Computed values

According to HISS, a K2MnCl4Br2(101) slab (I4/mmm) (11.3 Å thick film) (remark: doubtful: it includes the strain energy of another functional's geometry) has a surface energy γ of 0.06 J/m².